Computed values

Calculations on a (101̄7)-oriented P₂SnY surface (space group R3̄m, no. 166) with r2SCAN yield an E_surf of 0.51 J/m^2.
Calculations on the (100) surface of PbPo (space group Fm-3m) with r²SCAN+rVV10 yield an E_surf of 0.33 J/m^2.
With PBEsol, we obtain for the (110) surface of UTc3C (space group Pm-3m) an E_surf of 2.84 J/m^2.
With PBEsol, we obtain for a (111)-oriented AlGe₂Nb₁₂Te surface (space group Fm3̄, no. 202) (another cut of the same face) an E_surf of 1.89 J/m^2.